DFT results

rev-vdW-DF2 gives Hg3SnSe3Te in #6 a ⟨d_NN⟩ (Hg site, 3-fold coordination) of 2.690 Å.